Simulation summary

r2SCAN predicts that monoclinic β-Ga2O3 (C2/m) with 2.78% of the O atoms replaced by I (1.6×10²¹ cm⁻³) (periodic array of neutral dopants, site beside 3 Ga (1 of them tetrahedral), at the undoped r2SCAN lattice, no spin-orbit coupling) (remark: not checked against measurements; forms that distort the whole host were lower; the valence band edge is ill-defined) has a calculated mean energy of the I p level in the gap (above the valence band edge) of 0.51 eV, a calculated bottom of the I p level in the gap (above the valence band edge) of 0.13 eV, a calculated top of the I p level in the gap (above the valence band edge) of 0.81 eV, an electron filling of the iodine p level in the bandgap of 100 % and a share on I of the I p level in the gap of 37 %.